Calculations on NaClF6 (space group R-3) with HSE06 yield a computed bandgap energy of 4.2 eV.

With PBEsol, we obtain for thallium hexachlorostannate (space group Fm-3m) (+0.75% biaxial strain in the (001) plane) a computed bandgap energy of 2.3 eV.